Simulation summary

We ran GW (G0W0@HSE06) on monoclinic Cu₂CdSnSe₃S (space group No. 8) and found that its Z(VBM) is 0.73 and its Z_CBM is 0.77.

We ran GW (G0W0@r²SCAN) on chalcopyrite silver indium telluride and found that its Z(VBM) is 0.74 and its Z_CBM is 0.77.

When monoclinic La₂B₈O₁₅ (space group No. 13) is calculated with GW (G0W0@r²SCAN), the Z(VBM) is 0.80 and the Z_CBM is 0.84.

When orthorhombic KBi₂CuS₄ (space group No. 36) is calculated with GW (G0W0@r²SCAN), the Z(VBM) is 0.68 and the Z_CBM is 0.78.

When BiCuPtS3 (space group P212121) is calculated with GW (G0W0@r²SCAN), the Z(VBM) is 0.70 and the Z_CBM is 0.76.

We ran GW (G0W0@r²SCAN) on tetragonal Zr₂NiRuSb₂ (space group No. 122) and found that its Z(VBM) is 0.76 and its Z_CBM is 0.74.

When Cu2ZrSe2S (space group C2/m) is calculated with GW (G0W0@r²SCAN), the Z(VBM) is 0.73 and the Z_CBM is 0.75.

When Cd2OS (space group I-42d) is calculated with GW (G0W0@r²SCAN), the Z(VBM) is 0.73, the Z_CBM is 0.79, the theoretical Eg (with SOC) is 1.37 eV and the theoretical smallest same-k valence-to-conduction gap with SOC is 1.37 eV.

We ran GW (G0W0@r²SCAN) on orthorhombic copper zinc silicon selenide (space group No. 31) and found that its Z(VBM) is 0.72 and its Z_CBM is 0.79.

When Cu2GaAlTe4 (space group I-4) is calculated with GW (G0W0@r²SCAN), the Z(VBM) is 0.74 and the Z_CBM is 0.78.

When monoclinic Ag₃GeF₇ (space group No. 8) is calculated with GW (G0W0@r²SCAN), the Z(VBM) is 0.75 and the Z_CBM is 0.83.

We ran GW (G0W0@r²SCAN) on tetragonal Ag₂MgGeSe₄ (space group No. 82) and found that its Z(VBM) is 0.76 and its Z_CBM is 0.79.

When Cu2MgGeTe4 (space group I-42m) is calculated with GW (G0W0@r²SCAN), the Z(VBM) is 0.69 and the Z_CBM is 0.73.

When tetragonal AgCuHgSnSe₄ (space group No. 82) is calculated with GW (G0W0@HSE06), the Z(VBM) is 0.70 and the Z_CBM is 0.73.

When Ag3SbSe2S2 (space group C2) is calculated with GW (G0W0@r²SCAN), the Z(VBM) is 0.73 and the Z_CBM is 0.75.

We ran GW (G0W0@r²SCAN) on tetragonal BaCuTeF (space group No. 129) and found that its Z(VBM) is 0.75 and its Z_CBM is 0.79.

When InGa7As8 (space group F-43m) is calculated with GW (G0W0@r²SCAN), the Z(VBM) is 0.77, the Z_CBM is 0.78 and the theoretical Eg (with SOC) is 1.00 eV.

When rhombohedral ordered Sn₀.₁₂₅Ge₀.₈₇₅Te (space group No. 160) is calculated with GW (G0W0@r²SCAN), the Z(VBM) is 0.77, the Z_CBM is 0.76 and the theoretical Eg (with SOC) is 0.57 eV.

When orthorhombic Ag₂CdGeTe₂Se₂ (space group No. 42) is calculated with GW (G0W0@HSE06), the Z(VBM) is 0.75 and the Z_CBM is 0.77.

When tetragonal Cu₂BeGeTe₄ (space group No. 82) is calculated with GW (G0W0@HSE06), the Z(VBM) is 0.77 and the Z_CBM is 0.78.

We ran GW (G0W0@r²SCAN) on rhombohedral Y₆UO₁₂ (space group No. 148) and found that its Z(VBM) is 0.77 and its Z_CBM is 0.71.

We ran GW (G0W0@r²SCAN) on chalcopyrite copper aluminum sulfide and found that its Z(VBM) is 0.72 and its Z_CBM is 0.80.

We ran GW (G0W0@r²SCAN) on Cu2AlBSe4 (space group I-4) and found that its Z(VBM) is 0.73 and its Z_CBM is 0.80.

We ran GW (G0W0@r²SCAN) on monoclinic silver indium tungstate (space group No. 13) and found that its Z(VBM) is 0.73 and its Z_CBM is 0.78.